Li12Mo5O20(AsO4) (P1)
functional: DFT (r2SCAN)
ΔHf: -2.20 eV/atom

Sr18Ni9O35 (Immm)
functional: DFT (r2SCAN)
ΔHf: -2.22 eV/atom

2H-barium nickelate (P63/mmc)
functional: DFT (r2SCAN)
ΔHf: -1.96 eV/atom

orthorhombic Cu2MnGeSe4
functional: DFT (r2SCAN)
ΔHf: -0.45 eV/atom

Cs4Hf5O12 (P-3m1)
functional: r2SCAN+rVV10
ΔHf: -3.18 eV/atom

La2SiO2N2 (Pnma)
functional: DFT (r2SCAN)
ΔHf: -2.50 eV/atom

SrCu2TiS4 (P3121)
functional: hybrid DFT (HSE06)
ΔHf: -1.26 eV/atom

Sc3Ru4Al12 (P63/mmc)
functional: DFT (r2SCAN)
ΔHf: -0.68 eV/atom

ordered In0.5Al0.5Te (I4/mcm)
functional: DFT (r2SCAN)
ΔHf: -0.47 eV/atom

Hf2Sb2N (P-3m1)
functional: DFT (r2SCAN)
ΔHf: -0.89 eV/atom

Pd7Sc2Nb12Mo8Se8S32 (R3m)
functional: DFT (r2SCAN)
ΔHf: -1.06 eV/atom

Cu2NiO4 (C2/c)
functional: r2SCAN+U
ΔHf: -0.78 eV/atom